With PET-OMat-S (machine-learned potential), we obtain for tetragonal Ag₃BaZn in I4mm, tetragonal an energy of formation of -0.21 eV/atom.

With HSE, we obtain for Zr7Au in P4/mmm (remark: doubtful: it includes the strain energy of another functional's geometry) an energy of formation of -0.03 eV/atom.

Calculations on cubic In₇Ni₄Sn in P-43m, cubic with SCAN yield an energy of formation of -0.20 eV/atom.

With GGA-PBEsol, we obtain for tetragonal AlCHfSc₂ in P4/mmm, tetragonal an energy of formation of -0.61 eV/atom.